Computed values

Task: estimate the DFT-PBEsol result for Cd at the Si position (Cd_Si) in ringwoodite (Mg₂SiO₄) (25% Cd doping).
Answer: net spin magnetization integrated over the cell 2 μB and maximum site-projected spin moment 0.385 μB

Task: estimate the r2SCAN+D3(BJ) result for a neutral In antisite on the Hf site (In_Hf) (site 1 of 2) in rhombohedral CuInHf₂O₆ [R3, no. 146] (periodic cell with 40 atoms) (remark: doubtful).
Answer: net spin magnetization integrated over the cell 1 μB